{"formula": "intermetallic Ti5Mn3In", "sg": "Imm2, no. 44", "xc": "BEEF-vdW", "density of electronic states g(E) within roughly 0.4 eV on either side of the Fermi level [states/eV per atom]": 1.005}
{"formula": "Au5Sn", "sg": "R32", "xc": "MS1", "density of electronic states g(E) within roughly 0.4 eV on either side of the Fermi level [states/eV per atom]": 0.275}
{"formula": "tantalum gallium carbide Ta3GaC2", "sg": "P63/mmc, no. 194", "xc": "DFT-r2SCAN", "density of electronic states g(E) within roughly 0.4 eV on either side of the Fermi level [states/eV per atom]": 0.202}
{"formula": "Sc3Ir2Cu", "sg": "Cmmm", "case": "neutral Ir vacancy, 24-atom cell", "xc": "DFT-PBEsol", "density of electronic states g(E) within roughly 0.4 eV on either side of the Fermi level [states/eV per atom]": 0.586}
{"formula": "L12 TaCo3", "sg": "Pm-3m", "xc": "DFT-r2SCAN", "density of electronic states g(E) within roughly 0.4 eV on either side of the Fermi level [states/eV per atom]": 0.801}
{"formula": "intermetallic Mg4Zn3", "sg": "P6/mmm, no. 191", "case": "cadmium replacing magnesium (14-fold site), 1 in 24", "xc": "DFT-HSE06", "density of electronic states g(E) within roughly 0.4 eV on either side of the Fermi level [states/eV per atom]": 0.272}
{"formula": "intermetallic Y3Pd12In", "sg": "P4/mmm, no. 123", "case": "neutral palladium-on-yttrium antisite (site 1 of 2), 32-atom cell", "xc": "DFT-r2SCAN", "density of electronic states g(E) within roughly 0.4 eV on either side of the Fermi level [states/eV per atom]": 0.649}
{"formula": "SrPd2Ga3", "sg": "P6/mmm", "xc": "r2SCAN+SOC", "density of electronic states g(E) within roughly 0.4 eV on either side of the Fermi level [states/eV per atom]": 0.453}
{"formula": "intermetallic SrAu11Cu", "sg": "P-1, no. 2", "case": "neutral gold-site vacancy (next to 12 Au, 1 Cu and 1 Sr), 26-atom cell", "xc": "HISS", "remark": "doubtful", "density of electronic states g(E) within roughly 0.4 eV on either side of the Fermi level [states/eV per atom]": 0.192}
{"formula": "intermetallic CaRhSn2", "sg": "P21/m, no. 11", "xc": "AM05", "density of electronic states g(E) within roughly 0.4 eV on either side of the Fermi level [states/eV per atom]": 0.412}
{"formula": "intermetallic Ca2PtAu", "sg": "Amm2, no. 38", "case": "neutral calcium-on-gold antisite, 24-atom cell", "xc": "DFT-HSE06", "density of electronic states g(E) within roughly 0.4 eV on either side of the Fermi level [states/eV per atom]": 0.356}
{"formula": "tetragonal Pt3Al", "sg": "P4/mbm, no. 127", "xc": "DFT (LDA)", "density of electronic states g(E) within roughly 0.4 eV on either side of the Fermi level [states/eV per atom]": 0.533}
{"formula": "intermetallic In10Sn4Bi", "sg": "I4/m, no. 87", "case": "neutral tin-site vacancy, 30-atom cell", "xc": "DFT-HSE06", "remark": "doubtful", "density of electronic states g(E) within roughly 0.4 eV on either side of the Fermi level [states/eV per atom]": 0.331}
{"formula": "CaLaZn", "sg": "I4mm", "case": "neutral La-on-Ca antisite, 27-atom cell", "xc": "optB88-vdW", "density of electronic states g(E) within roughly 0.4 eV on either side of the Fermi level [states/eV per atom]": 1.022}
{"formula": "intermetallic Ca3Cu2Ga9", "sg": "Immm, no. 71", "case": "silicon replacing gallium (6-fold site), 11.1% Si", "xc": "r2SCAN+SOC", "density of electronic states g(E) within roughly 0.4 eV on either side of the Fermi level [states/eV per atom]": 0.291}
{"formula": "1T-NbTe2", "sg": "P-3m1, no. 164", "xc": "DFT-r2SCAN", "density of electronic states g(E) within roughly 0.4 eV on either side of the Fermi level [states/eV per atom]": 0.558}
{"formula": "intermetallic Mg4Pt3", "sg": "R-3m, no. 166", "xc": "DFT-PBEsol", "density of electronic states g(E) within roughly 0.4 eV on either side of the Fermi level [states/eV per atom]": 0.320}
{"formula": "Cr5B2Ge", "sg": "I4/mcm, no. 140", "case": "neutral chromium-site vacancy (3-fold site), 32-atom cell", "xc": "DFT-r2SCAN", "density of electronic states g(E) within roughly 0.4 eV on either side of the Fermi level [states/eV per atom]": 0.845}
{"formula": "intermetallic AgGaAl5", "sg": "P4/mmm, no. 123", "xc": "PBEsol+D3(BJ)", "density of electronic states g(E) within roughly 0.4 eV on either side of the Fermi level [states/eV per atom]": 0.381}
{"formula": "calcium iridium sulfide Ca5Ir3S12", "sg": "P-62m, no. 189", "xc": "DFT-HSE06", "density of electronic states g(E) within roughly 0.4 eV on either side of the Fermi level [states/eV per atom]": 0.402}
{"formula": "Ca2Ni4PAs3", "sg": "P-4m2, no. 115", "case": "sulfur replacing phosphorus, 1 in 4", "xc": "DFT-HSE06", "density of electronic states g(E) within roughly 0.4 eV on either side of the Fermi level [states/eV per atom]": 0.411}
{"formula": "lanthanum copper antimonide LaCu2Sb2", "sg": "Cmme, no. 67", "case": "lead replacing antimony (5-fold site), 1 in 12", "xc": "OFR2", "density of electronic states g(E) within roughly 0.4 eV on either side of the Fermi level [states/eV per atom]": 0.273}
{"formula": "Mg2Zr6Co5Ru3", "sg": "Pm", "xc": "DFT-PBEsol", "density of electronic states g(E) within roughly 0.4 eV on either side of the Fermi level [states/eV per atom]": 0.576, "near-EF spin polarization [%]": 7.94, "highest spin magnetic moment among all atomic sites [Bohr magnetons]": 0.390, "mixing energy relative to MgZr3Ru4 and MgZr3Co4 in the R-3m structure [meV atom⁻¹]": -4.55}
{"formula": "intermetallic MnIr3", "sg": "I4/mmm, no. 139", "case": "iron replacing manganese, 1 in 8", "xc": "r2SCAN+rVV10", "density of electronic states g(E) within roughly 0.4 eV on either side of the Fermi level [states/eV per atom]": 0.802, "near-EF spin polarization [%]": 1.81, "total spin moment per cell [Bohr magnetons]": 0.345, "highest spin magnetic moment among all atomic sites [Bohr magnetons]": 3.546}